Formula & Symmetry & System & Method & Result \\
\hline
IrNi3Se8 & #164 & 2D slab, 2-layer slab & PBEsol+DMFT & highest long-lived on-site d-electron moment in the paramagnetic (PM) phase 0.057 Bohr magnetons; largest instantaneous d-shell moment m_inst 1.082 Bohr magnetons; mass enhancement m*/m 1.049 \\
delafossite PdCoO2 & - & point defect Bi_Co, 25% Bi doping & SCAN & DOS within ~0.4 eV of E_F 0.447 states/eV per atom \\